{"formula": "AgCl(100)", "case": "reaction Ag* + Cl* + HI(g) → Ag vacancy + AgI(g) + HCl(g) at a top Ag atom (originally bonded to 4 Cl), 1.81 nm² surface cell", "xc": "ωB97M-V//r2SCAN+rVV10", "remark": "r2SCAN+rVV10 missed its lab check on which materials etch; the whole slab distorted, so it may not be the real surface", "overall reaction energy per atom removed [eV]": 2.54}
{"formula": "five-coordinate site of FeF3(01-12)", "case": "reaction Fe* + 3 F* + 3 CH4(g) → Fe vacancy + Fe(CH3)3(g) + 3 HF(g) at a top Fe atom (originally bonded to 5 F), 1.33 nm² surface cell", "xc": "HSE06-D3(BJ)//r2SCAN+rVV10", "remark": "r2SCAN+rVV10 missed its lab check on which materials etch; its electronic state is in doubt", "overall reaction energy per atom removed [eV]": 8.79}
{"formula": "bulk solid phase of CuCl", "sg": "F-43m", "case": "etch reaction CuCl(s) + TMEDA(g) → CuCl(TMEDA)(g) (TMEDA = tetramethylethylenediamine)", "xc": "HSE06-D3(BJ)//r2SCAN+rVV10", "remark": "only r2SCAN+rVV10 has a lab check's verdict", "overall reaction energy per atom removed [eV]": 0.51}
{"formula": "HfF4(-111)", "case": "reaction Hf* + 4 F* + 4 H2(g) → Hf vacancy + HfH4(g) + 4 HF(g) at a top Hf atom (originally bonded to 6 F), 1.78 nm² surface cell", "xc": "r2SCAN+rVV10", "remark": "this method missed its lab check on which materials etch", "overall reaction energy per atom removed [eV]": 12.59}
{"formula": "FeCl2(10-14)", "case": "reaction Fe* + 2 Cl* + 2 NH3(g) → Fe vacancy + FeCl2(NH3)2(g) at a top Fe atom (originally bonded to 5 Cl), 1.50 nm² cell", "xc": "RPBE//r2SCAN+rVV10", "remark": "not checked against measurements; includes a rearrangement of the surface; its electronic state is in doubt; the vacancy's form may be peculiar to r2SCAN+rVV10", "overall reaction energy per atom removed [eV]": -1.26}
{"formula": "SnO2(110) (rutile, fluorinated, F coverage 9.3 nm⁻²)", "case": "reaction Sn* + 4 F* + HI(g) → Sn vacancy + SnF3I(g) + HF(g) at a top Sn atom (originally bonded to 5 O and 1 F), 1.29 nm² surface cell", "xc": "HSE06-D3(BJ)//r2SCAN+rVV10", "remark": "r2SCAN+rVV10 missed its lab check on which materials etch; sensitive to the slab's thickness", "overall reaction energy per atom removed [eV]": 4.88}
{"formula": "YF3(010)", "case": "reaction Y* + 3 F* + 3 HI(g) → Y vacancy + YI3(g) + 3 HF(g) at a top Y atom (originally bonded to 8 F), 1.66 nm² surface cell", "xc": "RPBE//r2SCAN+rVV10", "remark": "r2SCAN+rVV10 missed its lab check on which materials etch", "overall reaction energy per atom removed [eV]": 3.99}
{"formula": "β-ZrF4(100) + 1 ZrF4 unit", "case": "reaction Zr* + 4 F* + SiBr4(g) → ZrF3Br(g) + SiFBr3(g) at the added Zr atom (originally bonded to 6 F), 1.54 nm² surface cell", "xc": "r2SCAN+rVV10", "remark": "this method missed its lab check on which materials etch", "overall reaction energy per atom removed [eV]": 1.66}
{"formula": "α-AlF3(01-12) at the hexacoordinated surface site", "case": "reaction Al* + 3 F* + 2 SiI4(g) → Al vacancy + AlFI2(g) + 2 SiFI3(g) at a top Al atom (originally bonded to 6 F), 1.92 nm² surface cell", "xc": "HSE06-D3(BJ)//r2SCAN+rVV10", "remark": "r2SCAN+rVV10 missed its lab check on which materials etch", "overall reaction energy per atom removed [eV]": 4.96}
{"formula": "bulk GaF3", "sg": "R-3c", "case": "etch reaction GaF3(s) + 2 Hacnac(g) → GaF(acnac)2(g) + 2 HF(g) (acnac = 4-iminopent-2-en-2-olate)", "xc": "rev-vdW-DF2//r2SCAN+rVV10", "remark": "only r2SCAN+rVV10 has a lab check's verdict", "overall reaction energy per atom removed [eV]": 1.25}
{"formula": "bulk LaCl3", "sg": "P63/m", "case": "etch reaction LaCl3(s) + 2 Htfac(g) → LaCl(tfac)2(g) + 2 HCl(g) (tfac = trifluoroacetylacetonate)", "xc": "r2SCAN+rVV10", "overall reaction energy per atom removed [eV]": 2.62}
{"formula": "glassy HfOF2", "case": "reaction Hf* + 4 F* + 4 Hacac(g) → Hf vacancy + Hf(acac)4(g) + 4 HF(g) at a top Hf atom (originally bonded to 6 F), 1.39 nm² surface cell", "xc": "ωB97M-V//r2SCAN+rVV10", "remark": "r2SCAN+rVV10 missed its lab check on which materials etch; one site of one small amorphous model", "overall reaction energy per atom removed [eV]": 2.62}
{"formula": "adsorbate-free Y2O3(111) (bixbyite)", "case": "reaction Y* + 3 HCl(g) + CH3CN(g) → Y vacancy holding 3 H + YCl3(CH3CN)(g) at a top Y atom (originally bonded to 5 O), 1.94 nm² surface cell", "xc": "HSE06-D3(BJ)//r2SCAN+rVV10", "remark": "not checked against measurements", "overall reaction energy per atom removed [eV]": -1.52}
{"formula": "fluorinated monoclinic HfO2(-111), with 18.3 F per nm²", "case": "reaction Hf* + 4 F* + 3 HBr(g) → Hf vacancy + HfFBr3(g) + 3 HF(g) at a top Hf atom (originally bonded to 6 F; already out on the surface, 6.3 Å from its lattice site), in a rebuilt form of the surface, 1.31 nm² cell", "xc": "RPBE//r2SCAN+rVV10", "remark": "r2SCAN+rVV10 missed its lab check on which materials etch; the surface has many rebuilt forms, and lower ones may exist; the surface is metastable, as it has a lower form", "overall reaction energy per atom removed [eV]": 1.59}
{"formula": "bulk LiF", "sg": "Fm-3m", "case": "etch reaction LiF(s) + 2 NMe3(g) → LiF(NMe3)2(g)", "xc": "ωB97M-V//r2SCAN+rVV10", "remark": "only r2SCAN+rVV10 has a lab check's verdict", "overall reaction energy per atom removed [eV]": 1.28}
{"formula": "SnF4(001)", "case": "reaction Sn* + 4 F* + 4 CF3COOH(g) → Sn vacancy + Sn(CF3COO)4(g) + 4 HF(g) at a top Sn atom (originally bonded to 6 F), 1.65 nm² cell", "xc": "r2SCAN+rVV10", "remark": "this method missed its lab check on which materials etch", "overall reaction energy per atom removed [eV]": 4.22}